Computed values

DFT (r2SCAN) gives olivine-type Mg₂SnS₄ an electron DOS mass m_de of 1.6 m_0, a N_c at 300 K of 4.9e+19 cm⁻³, a gap to the next-higher conduction band of 0.00 eV, a hole eff. mass of 1.8 m_0, a DOS effective mass m*_DOS (holes) of 3.1 m_0 and a valence band effective density of states N_v at 300 K of 1.4e+20 cm⁻³. DFT (r2SCAN) predicts that ZrTe₃O₈ in Ia3̄ has an electron DOS mass m_de of 2.0 m_0, a N_c at 300 K of 7.3e+19 cm⁻³, a gap to the next-higher conduction band of 0.00 eV, a hole eff. mass of 9.8 m_0, a DOS effective mass m*_DOS (holes) of 12 m_0 and a valence band effective density of states N_v at 300 K of 9.8e+20 cm⁻³. DFT (r2SCAN) predicts that Er3Cu3Sb4 in I-43d has an electron DOS mass m_de of 0.41 m_0, a N_c at 300 K of 6.7e+18 cm⁻³, a gap to the next-higher conduction band of 0.00 eV, a hole eff. mass of 0.89 m_0, a DOS effective mass m*_DOS (holes) of 4.0 m_0 and a valence band effective density of states N_v at 300 K of 2e+20 cm⁻³. r²SCAN+U predicts that Y3Fe4CmO12 in Pm has an electron DOS mass m_de of 4.3 m_0, a N_c at 300 K of 2.2e+20 cm⁻³, an energy difference from the first conduction band to the next with the same spin of 0.01 eV, an energy separation to the opposite-spin conduction band minimum of 0.00 eV, a hole eff. mass of 6.7 m_0 and a DOS effective mass m*_DOS (holes) of 4.9 m_0. DFT (r2SCAN) predicts that BaNbSbO₆ in P3̄1c has an electron DOS mass m_de of 2.3 m_0, a N_c at 300 K of 9e+19 cm⁻³, a gap to the next-higher conduction band of 0.00 eV, a hole eff. mass of 2.4 m_0, a DOS effective mass m*_DOS (holes) of 2.1 m_0 and a valence band effective density of states N_v at 300 K of 7.7e+19 cm⁻³. DFT (r2SCAN) gives Li₅ReN₄ in Pmmn an electron DOS mass m_de of 2.1 m_0, a N_c at 300 K of 7.7e+19 cm⁻³, a gap to the next-higher conduction band of 0.28 eV, a hole eff. mass of 2.2 m_0, a DOS effective mass m*_DOS (holes) of 2.9 m_0 and a valence band effective density of states N_v at 300 K of 1.2e+20 cm⁻³. r²SCAN+rVV10 gives C₁₈H₁₂N₂O₂ in P1̄ an electron DOS mass m_de of 5.9 m_0, a N_c at 300 K of 3.6e+20 cm⁻³, a gap to the next-higher conduction band of 1.30 eV, a hole eff. mass of 3.5 m_0, a DOS effective mass m*_DOS (holes) of 3.5 m_0 and a valence band effective density of states N_v at 300 K of 1.6e+20 cm⁻³. r²SCAN+rVV10 gives CsErTa₆Br₁₈ in P3̄1c an electron DOS mass m_de of 4.4 m_0, a N_c at 300 K of 2.3e+20 cm⁻³, a gap to the next-higher conduction band of 0.00 eV, a hole eff. mass of 2.0 m_0, a DOS effective mass m*_DOS (holes) of 3.7 m_0 and a valence band effective density of states N_v at 300 K of 1.8e+20 cm⁻³. DFT (r2SCAN) predicts that Ba2Sr(PO4)2 in R-3m has an electron DOS mass m_de of 3.2 m_0, a N_c at 300 K of 1.4e+20 cm⁻³, a gap to the next-higher conduction band of 0.03 eV, a hole eff. mass of 3.0 m_0, a DOS effective mass m*_DOS (holes) of 5.0 m_0 and a valence band effective density of states N_v at 300 K of 2.8e+20 cm⁻³. r²SCAN+rVV10 predicts that In2AlAsSe3 in Cm has an electron DOS mass m_de of 0.15 m_0, a N_c at 300 K of 1.5e+18 cm⁻³, a gap to the next-higher conduction band of 0.69 eV, a hole eff. mass of 0.87 m_0, a DOS effective mass m*_DOS (holes) of 2.8 m_0 and a valence band effective density of states N_v at 300 K of 1.2e+20 cm⁻³. r²SCAN+U predicts that ZnMn3O6 in P21/c has an electron DOS mass m_de of 5.5 m_0, a N_c at 300 K of 3.2e+20 cm⁻³, an energy difference from the first conduction band to the next with the same spin of 0.11 eV, a hole eff. mass of 5.4 m_0, a DOS effective mass m*_DOS (holes) of 12 m_0 and a valence band effective density of states N_v at 300 K of 1e+21 cm⁻³. r²SCAN+rVV10 gives Sr₂MgBiSb in Cmc2₁ an electron DOS mass m_de of 0.42 m_0, a N_c at 300 K of 6.9e+18 cm⁻³, a gap to the next-higher conduction band of 0.88 eV, a hole eff. mass of 0.50 m_0, a DOS effective mass m*_DOS (holes) of 0.70 m_0 and a valence band effective density of states N_v at 300 K of 1.5e+19 cm⁻³. r²SCAN+U predicts that perovskite RbMnF₃ in Pm3̄m has an electron DOS mass m_de of 0.48 m_0, a N_c at 300 K of 8.4e+18 cm⁻³, an energy difference from the first conduction band to the next with the same spin of 1.29 eV, a hole eff. mass of 12 m_0, a DOS effective mass m*_DOS (holes) of 36 m_0 and a valence band effective density of states N_v at 300 K of 5.4e+21 cm⁻³. r²SCAN+rVV10 predicts that C₁₀H₈I₂N₂Pd in C2/c has an electron DOS mass m_de of 5.5 m_0, a N_c at 300 K of 3.2e+20 cm⁻³, a gap to the next-higher conduction band of 0.02 eV, a hole eff. mass of 4.1 m_0, a DOS effective mass m*_DOS (holes) of 6.8 m_0 and a valence band effective density of states N_v at 300 K of 4.5e+20 cm⁻³. DFT (r2SCAN) gives defect stannite ZnGa₂Se₄ an electron DOS mass m_de of 0.16 m_0, a N_c at 300 K of 1.6e+18 cm⁻³, a gap to the next-higher conduction band of 1.25 eV, a hole eff. mass of 0.61 m_0, a DOS effective mass m*_DOS (holes) of 1.8 m_0 and a valence band effective density of states N_v at 300 K of 6.3e+19 cm⁻³. DFT (r2SCAN) predicts that Gd2Hf2O7 in Fd-3m has an electron DOS mass m_de of 0.71 m_0, a N_c at 300 K of 1.5e+19 cm⁻³, an energy difference from the first conduction band to the next with the same spin of 0.36 eV, a hole eff. mass of 1.5 m_0, a DOS effective mass m*_DOS (holes) of 2.3 m_0 and a valence band effective density of states N_v at 300 K of 9e+19 cm⁻³. r²SCAN+rVV10 gives C₆H₈N₁₂Zn in P1̄ an electron DOS mass m_de of 7.0 m_0, a N_c at 300 K of 4.6e+20 cm⁻³, a gap to the next-higher conduction band of 0.03 eV, a hole eff. mass of 20 m_0, a DOS effective mass m*_DOS (holes) of 13 m_0 and a valence band effective density of states N_v at 300 K of 1.1e+21 cm⁻³. r²SCAN+rVV10 predicts that Na₂In₂Te₃S in C2 has an electron DOS mass m_de of 0.24 m_0, a N_c at 300 K of 3e+18 cm⁻³, a gap to the next-higher conduction band of 0.92 eV, a hole eff. mass of 0.74 m_0, a DOS effective mass m*_DOS (holes) of 0.91 m_0 and a valence band effective density of states N_v at 300 K of 2.2e+19 cm⁻³. DFT (r2SCAN) gives LiBa₂Cu₃O₆ in Fmmm an electron DOS mass m_de of 2.8 m_0, a N_c at 300 K of 1.2e+20 cm⁻³, an energy difference from the first conduction band to the next with the same spin of 0.05 eV, a DOS effective mass m*_DOS (holes) of 25 m_0, a valence band effective density of states N_v at 300 K of 3.1e+21 cm⁻³ and a spacing between the uppermost valence band and the next one of like spin of 0.00 eV. r²SCAN+rVV10 predicts that Rb₄Pm₃TmS₈ in R3̄m has an electron DOS mass m_de of 0.78 m_0, a N_c at 300 K of 1.7e+19 cm⁻³, a gap to the next-higher conduction band of 0.03 eV, a hole eff. mass of 0.89 m_0, a DOS effective mass m*_DOS (holes) of 1.8 m_0 and a valence band effective density of states N_v at 300 K of 5.9e+19 cm⁻³. r²SCAN+U gives Ag₂MnPdCl₆ in R3 an electron DOS mass m_de of 3.5 m_0, a N_c at 300 K of 1.7e+20 cm⁻³, an energy difference from the first conduction band to the next with the same spin of 0.27 eV, an energy separation to the opposite-spin conduction band minimum of 2.34 eV, a hole eff. mass of 3.3 m_0 and a DOS effective mass m*_DOS (holes) of 4.1 m_0. r²SCAN+U gives Fe₄(PO₄)₃ in C2/c an electron DOS mass m_de of 17 m_0, a N_c at 300 K of 1.7e+21 cm⁻³, an energy difference from the first conduction band to the next with the same spin of 0.00 eV, a DOS effective mass m*_DOS (holes) of 22 m_0, a valence band effective density of states N_v at 300 K of 2.6e+21 cm⁻³ and a spacing between the uppermost valence band and the next one of like spin of 0.00 eV. r²SCAN+U gives BaWF₇ in P2₁/m an electron DOS mass m_de of 4.0 m_0, a N_c at 300 K of 2e+20 cm⁻³, an energy difference from the first conduction band to the next with the same spin of 0.00 eV, an energy separation to the opposite-spin conduction band minimum of 0.63 eV, a DOS effective mass m*_DOS (holes) of 18 m_0 and a valence band effective density of states N_v at 300 K of 1.9e+21 cm⁻³. DFT (r2SCAN) predicts that K₂CuH₂F₈ in P2₁/c has an electron DOS mass m_de of 17 m_0, a N_c at 300 K of 1.8e+21 cm⁻³, an energy difference from the first conduction band to the next with the same spin of 0.00 eV, an energy separation to the opposite-spin conduction band minimum of 0.51 eV, a hole eff. mass of 20 m_0 and a DOS effective mass m*_DOS (holes) of 8.0 m_0. DFT (r2SCAN) gives LiMgIrH6 in P-43m an electron DOS mass m_de of 1.2 m_0, a N_c at 300 K of 3.4e+19 cm⁻³, a gap to the next-higher conduction band of 0.00 eV, a hole eff. mass of 1.6 m_0, a DOS effective mass m*_DOS (holes) of 7.4 m_0 and a valence band effective density of states N_v at 300 K of 5e+20 cm⁻³. DFT (r2SCAN) predicts that double perovskite Pb₂MgTeO₆ in R3̄ has an electron DOS mass m_de of 0.63 m_0, a N_c at 300 K of 1.2e+19 cm⁻³, a gap to the next-higher conduction band of 3.62 eV, a hole eff. mass of 1.4 m_0, a DOS effective mass m*_DOS (holes) of 4.6 m_0 and a valence band effective density of states N_v at 300 K of 2.5e+20 cm⁻³. r²SCAN+rVV10 gives C₈H₁₆CuIN₄S₂ in C2/c an electron DOS mass m_de of 4.9 m_0, a N_c at 300 K of 2.8e+20 cm⁻³, a gap to the next-higher conduction band of 0.02 eV, a hole eff. mass of 8.7 m_0, a DOS effective mass m*_DOS (holes) of 9.8 m_0 and a valence band effective density of states N_v at 300 K of 7.7e+20 cm⁻³. r²SCAN+rVV10 gives KSmSe₄ in P4/nbm an electron DOS mass m_de of 2.2 m_0, a N_c at 300 K of 8.2e+19 cm⁻³, a gap to the next-higher conduction band of 0.34 eV, a hole eff. mass of 0.45 m_0, a DOS effective mass m*_DOS (holes) of 0.97 m_0 and a valence band effective density of states N_v at 300 K of 2.4e+19 cm⁻³. DFT (r2SCAN) gives NaTlZrF₆ in P3̄1c an electron DOS mass m_de of 2.3 m_0, a N_c at 300 K of 8.5e+19 cm⁻³, a gap to the next-higher conduction band of 0.06 eV, a hole eff. mass of 1.9 m_0, a DOS effective mass m*_DOS (holes) of 1.8 m_0 and a valence band effective density of states N_v at 300 K of 6.2e+19 cm⁻³. r²SCAN+rVV10 predicts that C13H18N4O2 in P-1 has an electron DOS mass m_de of 9.1 m_0, a N_c at 300 K of 6.9e+20 cm⁻³, a gap to the next-higher conduction band of 0.00 eV, a hole eff. mass of 3.9 m_0, a DOS effective mass m*_DOS (holes) of 9.5 m_0 and a valence band effective density of states N_v at 300 K of 7.4e+20 cm⁻³. r²SCAN+U gives K₃Mg₂MnF₉ in P3̄m1 an electron DOS mass m_de of 0.34 m_0, a N_c at 300 K of 4.9e+18 cm⁻³, an energy difference from the first conduction band to the next with the same spin of 2.86 eV, an energy separation to the opposite-spin conduction band minimum of 0.34 eV, a hole eff. mass of 18 m_0 and a DOS effective mass m*_DOS (holes) of 21 m_0. r²SCAN+U predicts that Ni2(SeO3)F2 in Pnma has an electron DOS mass m_de of 1.8 m_0, a N_c at 300 K of 5.9e+19 cm⁻³, an energy difference from the first conduction band to the next with the same spin of 0.16 eV, a hole eff. mass of 5.8 m_0, a DOS effective mass m*_DOS (holes) of 10 m_0 and a valence band effective density of states N_v at 300 K of 8.1e+20 cm⁻³.